Calculations on Sn2As (P-3m1, #164) with r2SCAN+rVV10, from the Fermi surface yield a mean plasma frequency of 8.62 eV.

Calculations on ScTe (R-3m, #166) with r2SCAN+rVV10, from the Fermi surface yield a mean plasma frequency of 3.12 eV.

With r2SCAN+rVV10, from the Fermi surface, we obtain for Li5Te4F (I-4, #82) a mean plasma frequency of 5.28 eV.

With r2SCAN+rVV10, from the Fermi surface, we obtain for Ag3Sn (P63/mmc, #194) a mean plasma frequency of 6.41 eV.

Calculations on CuAu2Zn3 (P4/mmm, #123) with r2SCAN, from the Fermi surface yield a mean plasma frequency of 8.34 eV.

Calculations on NiAs-type IrSn with r2SCAN, from the Fermi surface yield a mean plasma frequency of 6.43 eV.

With r2SCAN, from the Fermi surface, we obtain for In4Sn2Bi (I4/mmm, #139) a mean plasma frequency of 7.45 eV.

With r2SCAN+rVV10, from the Fermi surface, we obtain for Cu2Ag2Sn (P4/m, #83) a mean plasma frequency of 7.03 eV.